Simulation summary

Na2PtC2 [P-3m1] was studied in hybrid DFT (HSE06), where its calculated min. direct gap equals 1.00 eV.

wurtzite AlN [P63mc] was studied in DFT (r2SCAN), where its κ_L along a at 300 K (BTE, r2SCAN) equals 349.59 W/m·K, its κ_ph(300 K) parallel to b from the Peierls–Boltzmann equation at the r²SCAN level equals 349.59 W/m·K, its lattice thermal conductivity κ_L in the c direction at 300 K from the phonon BTE with the r2SCAN functional equals 311.78 W/m·K, its phonon mean free path at 50% cumulative lattice thermal conductivity at 300 K (BTE, r2SCAN) equals 273.2 nm, its isotope-pure κ_ph at T = 300 K, averaged over directions (BTE, r2SCAN) equals 337.31 W/m·K and its four-phonon contribution to the total scattering rate of heat-carrying phonons at 300 K (BTE, r2SCAN) equals 2.1 %. As measured, it has a thermal conductivity of 180 W/(m K) (wurtzite, ceramic) and a thermal conductivity of 2.5 W/(cm K) (single crystal, 300 K, grown by sublimation).

Pm2Au5 [Ibam] was studied in DFT (r2SCAN) (remark: 4f moments left out), where its magnetic moment equals 0.0 μB/atom.

A (103)-oriented surface of Ga2GeS [I-42d] was studied in r2SCAN+rVV10, where its surface energy per unit area equals 0.9 J/m2.

Within DFT (r2SCAN), AgCuAl2Te4 [I-4] is found to have a formation enthalpy of -0.4 eV/atom.

RuNbO4 [I4_1md] was studied in DFT (r2SCAN), where its mean atomic volume equals 11 A^3/atom.

Within HSEsol, Ba2ZnO2I2 [C2/m] (remark: without LO-TO splitting) is found to have a maximum zone-center phonon frequency (no LO-TO splitting) of 671 cm^-1.

Li7TaO6 [R3] was studied in DFT (r2SCAN), where its magnetic moment equals 0.0 μB/atom.